First-principles data

Formula, Space group, Case, Functional, Remark, Result
monoclinic Th2MnN3 (thorium manganese nitride), "C2/m, no. 12", -, DFT-PBEsol, -, E_f -1.52 eV atom⁻¹
hexagonal ordered Mo0.5W0.5PI, "P-6m2, no. 187", -, DFT (LDA), -, mean atomic volume 19.8 Å³ per atom
Ga2TeSe, P3m1, -, MACE-MPA-0+D3(BJ) (machine-learned potential), without LO-TO splitting, highest Γ-point phonon frequency 265 cm^-1
CdZn4O5, Cm, +1.6% biaxial strain in the (001) plane, vdW-DF, -, calculated electronic band gap 0.68 eV